Computed values

Formula & Symmetry & System & Functional & Remark & Isotropic ²⁷Al hyperfine coupling a [MHz] & Axial ²⁷Al hyperfine coupling b (A∥ = a + 2b) [MHz] \\
\hline
wurtzite AlN & P63mc & Si on Al's site next to Ti on Al's site, charge 0, spin 1, about C1 symmetry, nucleus: Al with 4 N at 1.83 to 1.90 Å, 3.16 Å from the atom with the most spin & r²SCAN on HSE06 geometries & the isotropic part lacks core polarization & 13.6 & 0.85 \\